DFT results

formula & system & method & remark & result \\
\hline
amorphous Al$_2$O$_3$ surface with an OH density of 7.2 nm⁻² & reaction C5H15N2OSi* + H* → C5H16N2OSi at a full inhibitor layer of tris(dimethylamino)(methyl)silane (bound by SiMe(NMe2)3 + H* → SiC5H15N2* + C2H7N; 1.8 per nm²), 1.11 nm² periodic slab model & r2SCAN+rVV10 & one patch of a glass that a learned potential made; the slab has a lower form & H–O separation at the saddle point for the bond that forms 1.16 Å; O–H separation at the saddle point for the bond that breaks 1.28 Å; O–Al separation at the saddle point for the bond that breaks 1.94 Å; lower bound for the imaginary normal-mode frequency of the first-order saddle point 734 cm-1; zero-point correction to the energy barrier (ΔZPE‡) -0.13 eV \\
amorphous Ta2O5 with 4.7 OH per nm², carrying the product of O-H* + MoO2Cl2 → O-MoO2Cl* + HCl & reaction MoO2Cl* + H2 → MoHOCl(OH)*, 1.27 nm² cell & r2SCAN+rVV10 & one patch of a glass that a learned potential made; the precursor's own reaction is doubtful; the reference surface relaxed to a lower form; the slab has a lower form & H–O separation at the saddle point for the bond that forms 1.27 Å; Mo–H separation at the saddle point for the bond that forms 1.92 Å; interatomic H–H distance at the TS for a bond that breaks 1.02 Å; lower bound for the imaginary normal-mode frequency of the first-order saddle point 1470 cm-1 \\
OH-terminated amorphous SiO$_2$ (4.1 OH nm⁻²) & reaction O-H* + SiMe(OMe)3 → O-SiMe(OMe)2* + MeOH (first ligand exchange), computational cell spanning 1.45 nm^2 & r2SCAN+rVV10 & one patch of a glass that a learned potential made & saddle-point distance R(H···O) of the bond formed in the reaction 1.09 Å; saddle-point distance R(Si···O) of the bond formed in the reaction 2.07 Å; saddle-point distance R(O···H) of the bond broken in the reaction 1.35 Å; saddle-point distance R(Si···O) of the bond broken in the reaction 1.77 Å; lower limit for the imaginary reaction-coordinate frequency of the activated complex 423 cm-1 \\
β-Si$_3$N$_4$(0001) surface with 6.0 NH$_2$/nm² and 6.0 NH/nm² & reaction N-H* + SiMe3(OMe) → N-SiMe3* + MeOH (first ligand exchange), 1.50 nm² simulation cell & r2SCAN+rVV10 & - & R(H-O) in the transition-state geometry, new bond 1.83 Å; R(Si-N) in the transition-state geometry, new bond 1.84 Å; transition-state interatomic distance of the N–H bond broken in the reaction 1.04 Å; transition-state interatomic distance of the Si–O bond broken in the reaction 2.55 Å; lower bound on the size of the imaginary frequency along the reaction coordinate at the TS 109 cm-1 \\
bare Ru(0001) & reaction H2O → OH* + H* (dissociative adsorption), 1.01 nm² cell & r2SCAN+rVV10 & - & transition-state interatomic distance of the H–O bond broken in the reaction 1.44 Å; lower bound on the size of the imaginary frequency along the reaction coordinate at the TS 1194 cm-1 \\
OH-terminated a-WO$_3$ (4.1 OH/nm²) as a model for tungsten native oxide & reaction C2H3O2* + H* → AcOH at a full inhibitor layer of acetic acid (bound by AcOH + OH* → C2H3O2* + H2O; 3.4 per nm²), 1.46 nm² periodic slab model & r2SCAN+rVV10 & one patch of a glass that a learned potential made & H–O separation at the saddle point for the bond that forms 1.17 Å; O–H separation at the saddle point for the bond that breaks 1.26 Å; O–W separation at the saddle point for the bond that breaks 1.99 Å; lower bound for the imaginary normal-mode frequency of the first-order saddle point 780 cm-1; zero-point correction to the energy barrier (ΔZPE‡) -0.06 eV \\
amorphous HfO$_2$ surface with an OH density of 6.7 nm⁻² & reaction OH* + ethanedithiol → C2H5S2* + H2O (ethanedithiol = 1,2-ethanedithiol), 1.19 nm² periodic slab model & r2SCAN+rVV10 & one patch of a glass that a learned potential made & H–O separation at the saddle point for the bond that forms 1.26 Å; Hf–S separation at the saddle point for the bond that forms 2.77 Å; S–H separation at the saddle point for the bond that breaks 1.60 Å; lower bound for the imaginary normal-mode frequency of the first-order saddle point 522 cm-1; zero-point vibrational energy (ZPVE) correction to the transition-state energy vs separated reactants -0.02 eV \\
Si(100) (2×1) surface with two H per dimer, one on each dimer atom & reaction Si-H* + SiMe3(OMe) → Si-SiMe3* + MeOH (ligand exchange on a hydrogen-ended surface), 1.18 nm² simulation cell & r2SCAN+rVV10 & - & R(H-O) in the transition-state geometry, new bond 0.99 Å; R(Si-Si) in the transition-state geometry, new bond 2.83 Å; transition-state interatomic distance of the Si–H bond broken in the reaction 2.29 Å; transition-state interatomic distance of the Si–O bond broken in the reaction 1.93 Å; lower bound on the size of the imaginary frequency along the reaction coordinate at the TS 99 cm-1 \\
amorphous RuO$_2$ film on Ru(0001) bearing 3.8 OH/nm² (model of the native oxide on Ru) & reaction Ru(tmm)(CO)3 → C7H5O3Ru* + H* (by C-H scission; Ru(tmm)(CO)3 = tricarbonyl(trimethylenemethane)ruthenium), 1.57 nm² periodic slab model & r2SCAN+rVV10 & one patch of a glass that a learned potential made & H–O separation at the saddle point for the bond that forms 1.22 Å; C–H separation at the saddle point for the bond that breaks 1.46 Å; lower bound for the imaginary normal-mode frequency of the first-order saddle point 1280 cm-1 \\
hydroxylated bixbyite In2O3(111), with 3.4 bridging OH per nm² & reaction OH* + MeSO3H → O3SMe* + H2O (surface group's replacement), 1.78 nm² cell & r2SCAN+rVV10 & the saddle covers only a later part of the step & R(H-O) in the transition-state geometry, new bond 1.00 Å; R(In-O) in the transition-state geometry, new bond 3.68 Å; transition-state interatomic distance of the O–H bond broken in the reaction 1.65 Å; R(In-O) in the transition-state geometry, shorter of the two bonds broken 2.58 Å; transition-state interatomic distance of the In–O bond broken in the reaction, larger of two values 2.73 Å; lower bound on the size of the imaginary frequency along the reaction coordinate at the TS 67 cm-1 \\
Si0.5Ge0.5(100), with OH on each dimer's Si and H on its Ge, on alternate sides of the row & reaction OH* + BuSH → SBu* + H2O (BuSH = butanethiol), 1.22 nm² periodic slab model & r2SCAN+rVV10 & one random arrangement of the alloy & H–O separation at the saddle point for the bond that forms 1.05 Å; Si–S separation at the saddle point for the bond that forms 2.69 Å; S–H separation at the saddle point for the bond that breaks 1.89 Å; Si–O separation at the saddle point for the bond that breaks 1.91 Å; lower bound for the imaginary normal-mode frequency of the first-order saddle point 170 cm-1 \\
Cu2O(100) with 5.6 bridging OH per nm² (a model of copper's native oxide) & reaction O-H* + Hf(OtBu)4 → O-Hf(OtBu)3* + tBuOH (Hf(OtBu)4 = tetrakis(tert-butoxo)hafnium), 1.43 nm² cell & r2SCAN+rVV10 & crowded by its periodic images & H–O separation at the saddle point for the bond that forms 1.28 Å; Hf–O separation at the saddle point for the bond that forms 2.15 Å; O–H separation at the saddle point for the bond that breaks 1.17 Å; Hf–O separation at the saddle point for the bond that breaks 2.18 Å; lower bound for the imaginary normal-mode frequency of the first-order saddle point 881 cm-1; zero-point vibrational energy (ZPVE) correction to the transition-state energy vs separated reactants -0.04 eV \\
OH-terminated 4H-SiC(0001) (one OH per surface Si atom) & reaction O-H* + RuO4 → O-RuO3(OH)*, 0.98 nm² periodic slab model & r2SCAN+rVV10 & on the hexagonally stacked one of this polytype's two terraces & H–O separation at the saddle point for the bond that forms 1.19 Å; Ru–O separation at the saddle point for the bond that forms 2.22 Å; O–H separation at the saddle point for the bond that breaks 1.20 Å; lower bound for the imaginary normal-mode frequency of the first-order saddle point 689 cm-1; zero-point vibrational energy (ZPVE) correction to the transition-state energy vs separated reactants -0.13 eV \\
amorphous TiO$_2$ surface with an OH density of 4.1 nm⁻² & reaction C3H9OSi* + H2O → C3H10OSi + OH* at a full inhibitor layer of (dimethylamino)trimethylsilane (bound by SiMe3(NMe2) + H* → SiC3H9* + C2H7N; 3.4 per nm²), 1.46 nm² periodic slab model & r2SCAN+rVV10 & one patch of a glass that a learned potential made & H–O separation at the saddle point for the bond that forms 1.13 Å; O–Ti separation at the saddle point for the bond that forms 2.07 Å; O–H separation at the saddle point for the bond that breaks 1.27 Å; O–Ti separation at the saddle point for the bond that breaks 2.06 Å; lower bound for the imaginary normal-mode frequency of the first-order saddle point 585 cm-1; zero-point vibrational energy (ZPVE) correction to the transition-state energy vs separated reactants -0.01 eV \\
Cu (111), bare & reaction C11H19O2* + H2 → Hthd + H* at a full inhibitor layer of 2,2,6,6-tetramethyl-3,5-heptanedione (enol) (bound by Hthd → C11H19O2* + ½ H2; 1.3 per nm²), 1.48 nm² periodic slab model & r2SCAN+rVV10 & - & H–O separation at the saddle point for the bond that forms 1.22 Å; interatomic H–H distance at the TS for a bond that breaks 1.04 Å; smallest of the 5 scissile oxygen–copper bond distances at the transition state 2.02 Å; longest oxygen–copper distance in the transition state among the 5 such bonds broken in the reaction 3.70 Å; lower bound for the imaginary normal-mode frequency of the first-order saddle point 1068 cm-1; zero-point vibrational energy (ZPVE) correction to the transition-state energy vs separated reactants 0.06 eV \\